Calculated properties

According to HSEsol, a (010) slab of ScAsTe (film thickness ~8 Å, plane indexed on the ordered lattice, P replacing the outermost As atoms) has an ionisation energy of 4.67 eV.
According to r²SCAN+D3(BJ), Se substituting for Cl (2-fold site) in TaOCl2Br (space group C2/m) (1 in 12) has a total spin magnetic moment of the cell of 1 Bohr magnetons and a maximum site-projected spin moment of 0.678 Bohr magnetons.
According to HSE06, a neutral vacancy on the carbon sublattice (site 4 of 8) in TiSi7C8 (space group No. 8) (32-atom host supercell) has a calculated maximum gap around the Fermi energy of 1.324 eV and a calculated energy of the lowest unoccupied state relative to the highest occupied state of 0.000 eV.
According to r²SCAN, Ti3Pt2NiGe3 (space group No. 44) has a formation energy from the elements of -0.89 eV per atom.
At the BLYP level, a Ba2N2F(010) slab (space group No. 15) (4.1 Å thick layer) shows an electron work function of 0.28 eV.
At the PBEsol level, a Cd3Zn2SSe4(11-20) slab (space group No. 160) (4.1 Å thick layer) shows an electron affinity χ of 3.74 eV.
At the HSE06 level, a titanium-on-aluminum substitution (site 1 of 2) in D022 TaAl3 (doped with 3.7% titanium) shows an electronic density of states near the Fermi level (within about 0.4 eV) of 0.166 states/eV per atom.
According to r²SCAN, KHS (space group No. 26) has a median of the energy distribution of optical transitions of 8.912 eV.
At the r²SCAN level, a ZnSiO3(11-20) slab (space group No. 160) (9.4 Å thick layer) shows an ionisation energy of 7.11 eV.
At the r²SCAN level, a Ca4SnP(101) slab (space group No. 123) (4.1 Å thick layer) shows an average nearest-neighbor distance of 3.044 Å, a film thickness measured between the outermost atomic centers of 2.212 Å and a minimum distance between any two atoms of 2.978 Å.
At the PBEsol level, Au4Ag2CdSn2 (space group No. 8) shows an average volume per atom of 19.1 Å³ per atom.
At the vdW-DF level, Ti2Pd2Sn (space group No. 166) (remark: doubtful: it includes the strain energy of another functional's geometry) shows a formation energy from the elements of -0.42 eV per atom.
According to r²SCAN, a WPt2(010) slab (space group No. 71) (7.9 Å thick layer) has an electronic density of states near the Fermi level (within about 0.2 eV) of 0.858 states/eV per atom.
At the MS-B86bl level, Pd6Bi5AsSb2 (space group P1) (middle pair) shows an electronic density of states near the Fermi level (within about 0.4 eV) of 0.452 states/eV per atom.
According to HSE06, ordered BaSe0.25Te0.75 (space group No. 65) has a formation energy from the elements of -2.10 eV per atom.
At the SevenNet-l3i5+D3(BJ) (machine-learned potential) level, a RbCl2(100) slab (space group No. 139) (9.0 Å thick layer) shows an E_surf of 0.29 J m-2.
At the HSE06 level, a Ti5WRu6(001) slab (space group No. 71) (12.9 Å thick layer) (remark: doubtful: it includes the strain energy of another functional's geometry) shows an E_surf of 2.65 J m-2.
According to r²SCAN+rVV10, Ta3Mo4Cr (space group No. 123) has an electronic density of states near the Fermi level (within about 0.4 eV) of 0.559 states/eV per atom.
At the r²SCAN level, a Co2Pd2Ni(110) slab (space group No. 107) (3.7 Å thick layer) shows a total magnetic moment per atom of 1.10 μB/atom.
According to PBEsol, Mn substituting for Sn in Ti5Sn3 (space group P63/mcm) (1 in 12) has an electronic density of states near the Fermi level (within about 0.4 eV) of 0.933 states/eV per atom.
At the r²SCAN level, Sc4SbTe4 (space group No. 12) shows a lattice constant a of 13.81 Å, a lattice parameter b of 4.140 Å, a c of 10.19 Å, a ρ_calc of 5.347 g/cm3, an average nearest-neighbor distance of 2.914 Å and a conventional unit cell angle β of 120.1 °.
According to HSE06, a selenium-on-sulfur substitution in stannite-type Cu2HgGeS4 (1/16 substitution) has a substitutional energy of 0.15 eV.
According to HSE12s, a neutral chromium-on-iron antisite in Mo2Cr3Fe (space group No. 166) (24-atom host supercell) has an electronic density of states near the Fermi level (within about 0.4 eV) of 0.667 states/eV per atom.
According to r²SCAN, an arsenic-on-silicon substitution in Ba2Ga3Si (space group No. 69) (1/4 substitution) has an electronic density of states near the Fermi level (within about 0.4 eV) of 0.381 states/eV per atom.
At the HSE12+SOC level, a Ti2NbCN2(110) slab (space group No. 107) (6.4 Å thick layer) (remark: doubtful: it includes the strain energy of another functional's geometry) shows an E_surf of 1.53 J m-2.
According to HSE06, WTiO4 (space group P21212) (remark: doubtful: it includes the strain energy of another functional's geometry) has a formation energy from the elements of -2.37 eV per atom.
At the PBEsol+U level, CuPtF6 (space group P-1) shows a calculated energy of the lowest unoccupied state relative to the highest occupied state of 1.286 eV.
At the PET-OMat-S (machine-learned potential) level, B5PAs2Sb2 (space group No. 44) (remark: without LO-TO splitting) shows a top zone-centre optical mode of 687 1/cm.
At the HSE06 level, the (10-10) surface of RuB (space group P63/mmc) (4.9 Å film) (remark: doubtful: it includes the strain energy of another functional's geometry) shows an E_surf of 2.52 J m-2.
According to HISS, a Cd5S2Se2Te(010) slab (space group No. 8) (8.6 Å thick layer) has a calculated E_g^dir of 2.718 eV.
At the HSE06 level, Ta4CoSi (space group No. 124) shows a calculated band gap of 0.00 eV.
At the PET-OMAD-S (machine-learned potential) level, ordered Hf0.5Zr2.5Ru2 (space group No. 123) shows an elastic stiffness coefficient c44 of 57.23 GPa and a Poisson's ratio (Voigt–Reuss–Hill average) of 0.310.